DFT results

- B10 Ni1 Pa2 in Pbam: DFT (r2SCAN) highest Γ-point phonon frequency without LO–TO splitting 1269 cm-1, frequency of the lowest-lying optical mode 84 cm-1, phonon ω_rms 624 cm-1
- La2 Np1 O4 S1 in R-3m: r²SCAN+U highest Γ-point phonon frequency without LO–TO splitting 541 cm-1, ratio of strongest-line to total infrared intensity (I_max/I_tot) 44 %, maximum IR mode intensity 3133 km/mol per formula unit, volume-normalised total infrared band strength 51.07 km/mol per Å³, wavenumber of the most intense infrared absorption band 267 cm-1